Calculations on a neutral missing aluminum atom (v_Al) in Ca3Al2Ge2 in Immm (Al-rich limit) with r2SCAN yield a formation enthalpy of 1.44 eV. Calculations on the vacancy–nitrogen complex (v_O–N_O) in rutile SnO2 in P42/mnm with r2SCAN (remark: N_O–v_O(+6) may not be converged; the host may rearrange around N_O–v_O(+6)) yield a metastable (6+/5+) defect level above the top of the valence band of -0.58 eV. Calculations on interstitial Al in Ca3Al2O6 in I4/mmm with r2SCAN with HSE06 band edges (remark: further charges may be stable) yield an unpaired electron count at charge +3 of 0.00, an unpaired electron count at charge +2 of 1 and an unpaired electron count at charge +1 of 0.00. Calculations on interstitial copper (Cu_i) diffusion in rhombohedral LiTaO3 (doubly positive, unpaired electrons: 1) with HSE06 (remark: this method missed its lab check) yield an Em in the (0 0 1) plane of 1.10 eV. Calculations on a self-trapped electron in K4B10O15(OH)4 in C2/c with r2SCAN (remark: the carrier may be free) yield an E_trap of 1.06 eV, a trap level below the conduction band edge of 4.08 eV and a distortion energy E_dist of 3.02 eV. Calculations on the CuGa4AlTe8(101) surface in P-42m (terminated by 2 Te over 2 Ga, from the bulk band edges) with r2SCAN+rVV10 yield an IP of 5.15 eV. Calculations on the double perovskite Sr2NiWO6(001) surface in I4/m (terminated by NiWO4 over Sr2O2, from the bulk band edges) with HSE06 yield an IP of 7.00 eV. Calculations on HfMo2O8 in P-3m1 with r2SCAN+rVV10 yield an energy per unit area required to peel a layer from the bulk of 30.0 meV/Å^2, an E_exf of 82 meV per atom and a monolayer ionization potential of 9.18 eV.